Relaxed structures from a DFT study of O3 adsorbed on Rh(100)

They can include metastable forms and reference structures, such as a clean host or a free molecule. Learned potentials proposed many of the starting structures, and made any amorphous part.

A slab (O3Rh80), relaxed in rev-vdW-DF2 with the first 48 atoms held:
83
Lattice="10.7803 0 0 0 10.7803 0 0 0 22.5" pbc="T T F"
Rh 0 0 6
Rh 2.695 0 6
Rh 5.39 0 6
Rh 8.085 0 6
Rh 0 2.695 6
Rh 2.695 2.695 6
Rh 5.39 2.695 6
Rh 8.085 2.695 6
Rh 0 5.39 6
Rh 2.695 5.39 6
Rh 5.39 5.39 6
Rh 8.085 5.39 6
Rh 0 8.085 6
Rh 2.695 8.085 6
Rh 5.39 8.085 6
Rh 8.085 8.085 6
Rh 1.347 1.347 7.906
Rh 4.043 1.347 7.906
Rh 6.738 1.347 7.906
Rh 9.433 1.347 7.906
Rh 1.347 4.043 7.906
Rh 4.043 4.043 7.906
Rh 6.738 4.043 7.906
Rh 9.433 4.043 7.906
Rh 1.347 6.738 7.906
Rh 4.043 6.738 7.906
Rh 6.738 6.738 7.906
Rh 9.433 6.738 7.906
Rh 1.347 9.433 7.906
Rh 4.043 9.433 7.906
Rh 6.738 9.433 7.906
Rh 9.433 9.433 7.906
Rh 0 0 9.811
Rh 2.695 0 9.811
Rh 5.39 0 9.811
Rh 8.085 0 9.811
Rh 0 2.695 9.811
Rh 2.695 2.695 9.811
Rh 5.39 2.695 9.811
Rh 8.085 2.695 9.811
Rh 0 5.39 9.811
Rh 2.695 5.39 9.811
Rh 5.39 5.39 9.811
Rh 8.085 5.39 9.811
Rh 0 8.085 9.811
Rh 2.695 8.085 9.811
Rh 5.39 8.085 9.811
Rh 8.085 8.085 9.811
Rh 1.347 1.344 11.723
Rh 4.043 1.336 11.729
Rh 6.738 1.347 11.737
Rh 9.432 1.336 11.729
Rh 1.347 4.045 11.718
Rh 4.034 4.046 11.712
Rh 6.738 4.04 11.713
Rh 9.441 4.046 11.712
Rh 1.347 6.738 11.729
Rh 6.738 6.727 11.733
Rh 4.051 6.757 11.743
Rh 9.425 6.757 11.743
Rh 1.347 9.432 11.73
Rh 6.738 9.431 11.731
Rh 4.065 9.433 11.76
Rh 9.41 9.433 11.76
Rh 0.003 2.697 13.547
Rh 2.692 2.697 13.547
Rh 5.38 2.719 13.538
Rh 8.095 2.719 13.538
Rh 5.38 5.349 13.544
Rh 8.095 5.349 13.544
Rh 0.003 5.383 13.55
Rh 2.692 5.383 13.55
Rh 0.013 0.007 13.556
Rh 2.682 0.007 13.556
Rh 5.34 0.031 13.639
Rh 8.135 0.031 13.639
Rh 0.007 8.083 13.553
Rh 2.688 8.083 13.553
Rh 5.311 8.06 13.664
Rh 8.165 8.06 13.664
O 6.738 7.943 14.883
O 6.738 0.323 15.116
O 6.738 10.449 16.236

A slab (O3Rh80), relaxed in rev-vdW-DF2 with the first 48 atoms held:
83
Lattice="10.7803 0 0 0 10.7803 0 0 0 22.5" pbc="T T F"
Rh 0 0 6
Rh 2.695 0 6
Rh 5.39 0 6
Rh 8.085 0 6
Rh 0 2.695 6
Rh 2.695 2.695 6
Rh 5.39 2.695 6
Rh 8.085 2.695 6
Rh 0 5.39 6
Rh 2.695 5.39 6
Rh 5.39 5.39 6
Rh 8.085 5.39 6
Rh 0 8.085 6
Rh 2.695 8.085 6
Rh 5.39 8.085 6
Rh 8.085 8.085 6
Rh 1.347 1.347 7.906
Rh 4.043 1.347 7.906
Rh 6.738 1.347 7.906
Rh 9.433 1.347 7.906
Rh 1.347 4.043 7.906
Rh 4.043 4.043 7.906
Rh 6.738 4.043 7.906
Rh 9.433 4.043 7.906
Rh 1.347 6.738 7.906
Rh 4.043 6.738 7.906
Rh 6.738 6.738 7.906
Rh 9.433 6.738 7.906
Rh 1.347 9.433 7.906
Rh 4.043 9.433 7.906
Rh 6.738 9.433 7.906
Rh 9.433 9.433 7.906
Rh 0 0 9.811
Rh 2.695 0 9.811
Rh 5.39 0 9.811
Rh 8.085 0 9.811
Rh 0 2.695 9.811
Rh 2.695 2.695 9.811
Rh 5.39 2.695 9.811
Rh 8.085 2.695 9.811
Rh 0 5.39 9.811
Rh 2.695 5.39 9.811
Rh 5.39 5.39 9.811
Rh 8.085 5.39 9.811
Rh 0 8.085 9.811
Rh 2.695 8.085 9.811
Rh 5.39 8.085 9.811
Rh 8.085 8.085 9.811
Rh 4.042 1.347 11.725
Rh 6.744 1.343 11.73
Rh 9.427 1.353 11.745
Rh 1.343 4.03 11.73
Rh 4.04 4.044 11.722
Rh 6.741 4.039 11.726
Rh 9.438 4.036 11.731
Rh 1.354 6.735 11.721
Rh 4.045 6.736 11.724
Rh 6.736 6.74 11.721
Rh 9.433 6.739 11.725
Rh 1.346 9.435 11.732
Rh 4.045 9.427 11.722
Rh 6.75 9.438 11.73
Rh 1.338 1.333 11.758
Rh 9.448 9.443 11.759
Rh 2.715 2.704 13.546
Rh 5.382 2.698 13.55
Rh 0.002 5.397 13.544
Rh 8.082 5.398 13.55
Rh 0.015 8.054 13.542
Rh 8.076 8.065 13.546
Rh 2.725 10.765 13.542
Rh 5.383 10.779 13.544
Rh 7.999 0.004 13.64
Rh 8.058 2.723 13.556
Rh 10.777 2.78 13.64
Rh 2.7 5.391 13.55
Rh 5.392 5.389 13.55
Rh 2.706 8.074 13.553
Rh 5.39 8.08 13.55
Rh 0.082 10.696 13.723
O 0.126 1.496 15.18
O 9.284 10.655 15.18
O 9.603 1.179 15.809

A slab (O3Rh80), relaxed in rev-vdW-DF2 with the first 48 atoms held:
83
Lattice="10.7803 0 0 0 10.7803 0 0 0 22.5" pbc="T T F"
Rh 0 0 6
Rh 2.695 0 6
Rh 5.39 0 6
Rh 8.085 0 6
Rh 0 2.695 6
Rh 2.695 2.695 6
Rh 5.39 2.695 6
Rh 8.085 2.695 6
Rh 0 5.39 6
Rh 2.695 5.39 6
Rh 5.39 5.39 6
Rh 8.085 5.39 6
Rh 0 8.085 6
Rh 2.695 8.085 6
Rh 5.39 8.085 6
Rh 8.085 8.085 6
Rh 1.347 1.347 7.906
Rh 4.043 1.347 7.906
Rh 6.738 1.347 7.906
Rh 9.433 1.347 7.906
Rh 1.347 4.043 7.906
Rh 4.043 4.043 7.906
Rh 6.738 4.043 7.906
Rh 9.433 4.043 7.906
Rh 1.347 6.738 7.906
Rh 4.043 6.738 7.906
Rh 6.738 6.738 7.906
Rh 9.433 6.738 7.906
Rh 1.347 9.433 7.906
Rh 4.043 9.433 7.906
Rh 6.738 9.433 7.906
Rh 9.433 9.433 7.906
Rh 0 0 9.811
Rh 2.695 0 9.811
Rh 5.39 0 9.811
Rh 8.085 0 9.811
Rh 0 2.695 9.811
Rh 2.695 2.695 9.811
Rh 5.39 2.695 9.811
Rh 8.085 2.695 9.811
Rh 0 5.39 9.811
Rh 2.695 5.39 9.811
Rh 5.39 5.39 9.811
Rh 8.085 5.39 9.811
Rh 0 8.085 9.811
Rh 2.695 8.085 9.811
Rh 5.39 8.085 9.811
Rh 8.085 8.085 9.811
Rh 1.309 1.347 11.749
Rh 4.043 1.348 11.678
Rh 6.777 1.347 11.75
Rh 9.433 1.348 11.717
Rh 4.042 4.056 11.716
Rh 9.433 4.054 11.729
Rh 1.355 6.738 11.71
Rh 4.042 6.738 11.72
Rh 6.73 6.738 11.71
Rh 9.433 6.738 11.708
Rh 4.043 9.419 11.716
Rh 9.433 9.422 11.729
Rh 1.353 4.013 11.751
Rh 6.732 4.013 11.752
Rh 1.353 9.463 11.751
Rh 6.732 9.463 11.751
Rh 0.011 5.427 13.541
Rh 2.695 5.397 13.546
Rh 5.39 5.397 13.546
Rh 8.074 5.427 13.541
Rh 0.011 8.048 13.541
Rh 8.074 8.048 13.541
Rh 2.695 8.079 13.546
Rh 5.39 8.078 13.546
Rh 2.709 0.008 13.593
Rh 5.377 0.007 13.593
Rh 2.708 2.688 13.593
Rh 5.377 2.688 13.593
Rh 0.074 2.727 13.661
Rh 8.011 2.727 13.662
Rh 0.074 10.748 13.662
Rh 8.011 10.748 13.662
O 4.042 1.346 14.582
O 9.433 2.859 14.886
O 9.433 10.616 14.886
